First-principles data

crystal  space group  case  method  result
CuGaP2Se6  P-31c  -  rev-vdW-DF2  heat of formation -0.17 eV per atom
HP-clinoenstatite magnesium metasilicate  -  [001], [010] shear strain component = +1.8%  TASK  electron band mass 0.46 m₀